First-principles data

When CsBrF₆ [R3̄m, No. 166] (on the lattice of CsClF6) is calculated with DFT (LDA), the calculated smallest direct gap is 3.856 eV.
We ran DFT (LDA) on Li₂CdSiSe₂STe [Cm, No. 8] (+1.6% biaxial strain in the (001) plane) and found that its calculated smallest direct gap is 1.524 eV.
We ran DFT (LDA) on Zn₄Se₃Te [R3m, No. 160] and found that its calculated smallest direct gap is 0.431 eV.
We ran DFT-HSE06 on Al₂PBi [Pmc2₁, No. 26] and found that its calculated smallest direct gap is 0.949 eV.
We ran r2SCANh on SrCaSc₄O₈ [F4̄3m, No. 216] (+2.25% biaxial strain in the (110) plane) and found that its calculated smallest direct gap is 5.310 eV.
When BiGaF₆ [R3̄, No. 148] is calculated with DFT-r2SCAN, the calculated smallest direct gap is 5.699 eV.
When BiGaO2S [P4mm] is calculated with DFT-r2SCAN, the calculated smallest direct gap is 2.739 eV.
We ran DFT-PBEsol on Nb₂RuNiSn₂ [I4̄2d, No. 122] and found that its calculated smallest direct gap is 0.516 eV.
We ran GW (G0W0 from r2SCAN) on In₂Al₅Sb₇ [R3m, No. 160] and found that its calculated smallest direct gap is 1.379 eV.
We ran HISS+SOC on AuCuIn₂Te₄ [I4̄, No. 82] and found that its calculated smallest direct gap is 0.718 eV and its hole mass (harmonic mean over directions) is 0.117 m_e.
When Ca₂ScIO₆ [R3, No. 146] is calculated with LAK, the calculated smallest direct gap is 3.305 eV.
We ran HLE17 on ScGaN₂ [P3m1, No. 156] (-4.5% uniaxial strain along [1-100]) and found that its calculated smallest direct gap is 2.726 eV.
When Rb₂HfBrI₅ [I4mm, No. 107] is calculated with DFT-HSE06, the calculated smallest direct gap is 3.031 eV.
We ran r2SCANh on WMo₃Se₈ [P6̄m2, No. 187] and found that its calculated smallest direct gap is 1.749 eV.
We ran rVV10 on Pb₃Zn₂Se₅ [R3m, No. 160] and found that its calculated smallest direct gap is 0.676 eV.
We ran DFT (LDA) on Fr₂BaSrF₆ [Fm3̄m, No. 225] (-1% biaxial strain in the (111) plane) and found that its calculated smallest direct gap is 5.225 eV.